We ran HSE on the trigonal CaMg₂PBi (112̄0) surface (P3m1, no. 156) (4.5 Å film) and found that its computed lowest direct bandgap is 1.804 eV.